## La1 Mg2 Ni9 (space group R-3m, rhombohedral), +1% (0001) biaxial strain
optB88-vdW results
density of states within about 0.4 eV of the Fermi level: 1.008 states/eV per atom
spin polarisation near the Fermi level: -18.24 %
largest spin moment on one atom: 0.231 μB

## Nb1 S8 V1 W2 (space group Pmm2, orthorhombic), under uniaxial strain of +2% in the [100] direction
PBE results
density of states within about 0.4 eV of the Fermi level: 0.288 states/eV per atom
spin polarisation near the Fermi level: -17.59 %
largest spin moment on one atom: 1.162 μB

## Ge3 Sc2 Te6 (space group R3m, rhombohedral), -1% (0001) biaxial strain
LDA results
density of states within about 0.4 eV of the Fermi level: 0.232 states/eV per atom
energy relative to the unstrained cell: 1.483 meV/atom
mean in-plane stress, positive in tension: -0.934 GPa

## Cd9 Lu2 Sc1 (space group P-3m1, trigonal)
PBE results
density of states within about 0.4 eV of the Fermi level: 0.726 states/eV per atom

## O12 Re3 W1 (space group Pmm2, orthorhombic)
r²SCAN+rVV10 results
remark: doubtful
density of states within about 0.4 eV of the Fermi level: 0.272 states/eV per atom

## ordered Zr₀.₂₅Ti₀.₇₅Si (space group Cmc2₁, orthorhombic), +3% (100) biaxial strain
RPBE results
density of states within about 0.4 eV of the Fermi level: 0.445 states/eV per atom

## Co2 Fe1 Mo1 P2 (space group P-62m, hexagonal)
WC results
density of states within about 0.4 eV of the Fermi level: 0.783 states/eV per atom
spin polarisation near the Fermi level: -19.31 %
largest spin moment on one atom: 1.808 μB

## Mo2 Nb1 O10 V1 (space group P4mm, tetragonal), [001], [100] shear strain component = +3.6%
r²SCAN results
density of states within about 0.4 eV of the Fermi level: 0.202 states/eV per atom
spin polarisation near the Fermi level: -27.82 %
largest spin moment on one atom: 0.799 μB